* Zr2Ni2GaSb (I-42d): DFT (PBEsol) lowest optical phonon at the zone centre (negative if imaginary) 107.0 cm⁻¹
* Rb₂MgClBr₃ (Immm, no. 71): DFT (PBEsol) lowest optical phonon at the zone centre (negative if imaginary) 39.20 cm⁻¹
* CaRhGa3 (I4mm): DFT (PBEsol) lowest optical phonon at the zone centre (negative if imaginary) 83.50 cm⁻¹
* HgZn₂S₃ (Fdd2, no. 43): Stillinger-Weber (force field) lowest optical phonon at the zone centre (negative if imaginary) 43.50 cm⁻¹
* Hf₆SnC (R3̄, no. 148): DFT (PBEsol) lowest optical phonon at the zone centre (negative if imaginary) 51.97 cm⁻¹
* La₄YIn₅ (P4/mmm, no. 123): PET-OMat-S (machine-learned potential) lowest optical phonon at the zone centre (negative if imaginary) 36.39 cm⁻¹
* Sc₅HfZn₆ (Cmmm, no. 65): PET-OMat-S (machine-learned potential) lowest optical phonon at the zone centre (negative if imaginary) 56.76 cm⁻¹
* La₃AuGa₃Ge₂ (P6̄2m, no. 189): DFT (PBEsol) lowest optical phonon at the zone centre (negative if imaginary) 40.85 cm⁻¹
* Cs₂Ge₃Te₅ (C2/m, no. 12): DFT (PBEsol) lowest optical phonon at the zone centre (negative if imaginary) 21.58 cm⁻¹
* FeCo₃Pd₂ (P3̄m1, no. 164): r2SCAN meta-GGA lowest optical phonon at the zone centre (negative if imaginary) 56.15 cm⁻¹
* Ti₂IrO₅ (C2/m, no. 12): MACE-MPA-0 (machine-learned potential) lowest optical phonon at the zone centre (negative if imaginary) 56.66 cm⁻¹
* Ca₃Ni₇Si₂ (R3̄m, no. 166): MACE-MPA-0 (machine-learned potential) lowest optical phonon at the zone centre (negative if imaginary) 96.48 cm⁻¹